First-principles data

Compound & Space group & Case & Method & Remark & Result & expt. \\
\hline
NiPdCo$_{6}$ & Pmm2 & - & SCAN & - & electronic density of states near the Fermi level (within about 0.2 eV) 0.760 states/eV per atom; spin polarisation near the Fermi level -63.82 %; largest atomic spin magnetic moment 1.903 μ_B & - \\
TaSc$_{2}$C$_{2}$ & C2/c & - & r2SCAN+SOC & - & formation energy -0.78 eV atom⁻¹ & - \\
Al$_{6}$AuNiPt$_{2}$ & P3m1 & - & optB88-vdW & doubtful: it includes the strain energy of another functional's geometry & formation energy -0.77 eV atom⁻¹ & - \\
ordered Sn$_{0.25}$Si$_{0.25}$Ge$_{0.5}$ & Amm2 & - & LDA & doubtful: it includes the strain energy of another functional's geometry & formation energy 0.06 eV atom⁻¹ & - \\
Ni$_{3}$Co$_{2}$Fe$_{2}$ & Cmmm & - & HSE06 & - & electronic density of states near the Fermi level (within about 0.2 eV) 0.360 states/eV per atom; spin polarisation near the Fermi level -41.36 %; largest atomic spin magnetic moment 3.231 μ_B & - \\
Mo7Co6 & R-3m & +4.5% uniaxial strain along [1-100] & HSE06 & - & electronic density of states near the Fermi level (within about 0.4 eV) 0.565 states/eV per atom; ΔE vs. the undeformed cell 21.86 meV/atom; uniaxial stress σ (positive in tension) 13.39 GPa & - \\
Mg2SiGe2 & R3m & - & r2SCAN & - & volume 24.8 Å³ per atom & - \\
ordered Ti$_{2}$Sn$_{0.5}$Si$_{0.5}$C & P$\bar{6}$m2 & - & AM05 & - & electronic density of states near the Fermi level (within about 0.2 eV) 0.403 states/eV per atom & - \\
Xe & Fm$\bar{3}$m & at 4 GPa & LDA & - & K$_{0}$ 27 GPa & Xe (solid, Fm-3m): bulk modulus = 3.65 GPa (0 K, from data up to 2 GPa, piston displacement) \\
BiLa & P4/mmm & at 6 GPa & TM & - & electronic density of states near the Fermi level (within about 0.2 eV) 0.481 states/eV per atom & - \\
ordered Sn$_{0.75}$Ge$_{0.25}$O$_{2}$ & Immm & - & LDA & - & calculated E$_{gap}$ 0.82 eV & - \\
rutile NbO$_{2}$ & - & - & r2SCAN & - & electronic density of states near the Fermi level (within about 0.2 eV) 0.455 states/eV per atom & - \\
Al$_{6}$Fe$_{5}$Mn & P4/mmm & - & LDA & - & magnetization M 0.40 μ_B/atom & - \\
K$_2$HgTiSe$_4$ & I$\bar{4}$2m, #121 & - & r2SCAN & - & formation energy -1.13 eV atom⁻¹ & - \\
MgCdTe2 & P-3m1 & - & r2SCAN & - & K$_{0}$ 52 GPa & - \\
RuSr$_{3}$O$_{6}$ & C2/m & uniaxially strained by -1.5% along [100] & PBEsol+DMFT & - & largest screened d-shell local moment in the paramagnetic phase 1.460 μ_B; largest unscreened (instantaneous) d-shell local moment 2.113 μ_B & - \\
ordered GaTe$_{0.5}$Se$_{0.25}$S$_{0.25}$ & R3m & - & rVV10 & without LO-TO splitting & highest-frequency Γ mode without LO–TO splitting 276 cm^-1 & - \\
C$_{2}$H$_{6}$Hg & P2$_{1}$/c & at 2 GPa & PBEsol+D3(BJ) & - & hole effective mass (harmonic mean over directions) 1.377 m₀ & - \\
AuAgMo$_{16}$ & C2/m & - & PBEsol & - & volume 15.6 Å³ per atom & - \\
K$_{5}$H$_{4}$Br & R$\bar{3}$m & - & vdW-DF3-opt2 & - & volume 24.7 Å³ per atom & - \\
BeZnSeTe & Pmm2 & - & GW (G0W0@HSE06) & - & calculated direct band gap 2.782 eV & - \\
PtRu$_{2}$Ti & P4/mmm & - & PBEsol & - & length of lattice vector a 3.813 Å; lattice constant c 3.861 Å; mass density 13.17 g/cc; avg. NN distance r$_{NN}$ 2.696 Å & - \\
LiGeBiS3 & P3m1 & - & HSE06 & - & elastic constant C$_{33}$ 59.75 GPa; elastic constant C$_{44}$ 4.53 GPa; Poisson's ratio (Voigt–Reuss–Hill average) 0.359 & - \\
Ag$_{3}$Li & Pm$\bar{3}$m & constrained to the PtAg$_{3}$ lattice & PBEsol & - & electronic density of states near the Fermi level (within about 0.2 eV) 0.276 states/eV per atom; average Fermi velocity 9.788 10⁵ m/s; Voigt–Reuss–Hill shear modulus 29.25 GPa; Young's modulus (Voigt–Reuss–Hill average) 78.36 GPa; elastic constant C$_{11}$ 102.6 GPa; elastic constant C$_{12}$ 70.57 GPa & - \\